DFT results

* Mo(110) + (2×1)-O(3-fold hollow) at θ = 1/2, reaction Hf(NMe2)4 → C8H23HfN4* + H* (by C-H scission, with the H going to the surface's O; Hf(NMe2)4 = tetrakis(dimethylamido)hafnium), 1.12 nm² cell: r²SCAN+rVV10 (remark: crowded by its periodic images; other bonds change too) Bader charge of the reacting Mo atom at the transition state 0.65 e, Bader charge of the reacting O atom at the transition state -1.19 e, Bader charge of the reacting C atom at the transition state -0.01 e, Bader charge of the reacting H atom at the transition state 0.45 e